{"formula": "rhombohedral LaAlO3", "case": "Ca dopant on a La site next to a Hf dopant on an Al site", "xc": "r²SCAN", "binding energy (positive if they attract) (Ca_La(-1) + Hf_Al(+1) → Ca_La–Hf_Al(0)) [eV]": 0.25}
{"formula": "monoclinic ZrO2", "sg": "P21/c", "case": "Ge on Zr's site next to Si on Zr's site", "xc": "HSE", "remark": "some electrons of Ge_Zr–Si_Zr(-4) may be the host's own; some electrons of Si_Zr(-2) may be the host's own; a level of Ge_Zr–Si_Zr may be missing", "binding energy (positive if they attract) (Fermi level at the conduction band's bottom) [eV]": -0.28}
{"formula": "θ-Al2O3", "sg": "C2/m, no. 12", "case": "Si dopant on an Al site next to a vacancy on the O sublattice", "xc": "r²SCAN", "binding energy (positive if they attract) (Si_Al(+1) + v_O(0) → Si_Al–v_O(+1)) [eV]": 0.46, "binding energy (positive if they attract) (Si_Al(0) + v_O(0) → Si_Al–v_O(0)) [eV]": 1.20, "binding energy (positive if they attract) (Si_Al(-1) + v_O(0) → Si_Al–v_O(-1)) [eV]": 1.32}
{"formula": "diamond-cubic Ge", "case": "Al substitutional next to a Ga substitutional", "xc": "HSE", "binding energy (positive if they attract) (Fermi level at the valence band's top) [eV]": -0.35, "binding energy (positive if they attract) (between neutral defects) [eV]": -0.35}
{"formula": "alpha-quartz GeO2", "sg": "P3121, no. 152", "case": "Y dopant on a Ge site next to an Y dopant on a Ge site", "xc": "PBE0", "remark": "Y_Ge can rearrange into a lower defect", "binding energy (positive if they attract) (Y_Ge(0) + Y_Ge(0) → Y_Ge–Y_Ge(0)) [eV]": 2.70}
{"formula": "low quartz (SiO2)", "case": "Al dopant on a Si site next to a C dopant on an O site", "xc": "r²SCAN", "remark": "Al_Si–C_O(0) is lower with its parts further apart", "binding energy (positive if they attract) (Al_Si(-1) + C_O(+1) → Al_Si–C_O(0)) [eV]": 1.52}
{"formula": "beta-Ga2O3", "sg": "C2/m, no. 12", "case": "Hf dopant on a Ga site next to a vacancy on the O sublattice", "xc": "HSE", "remark": "Hf_Ga–v_O(+3) is lower with its parts further apart", "binding energy (positive if they attract) (Fermi level at the host's own trapped hole's level) [eV]": -1.14, "binding energy (positive if they attract) (Fermi level at mid-gap) [eV]": -1.14}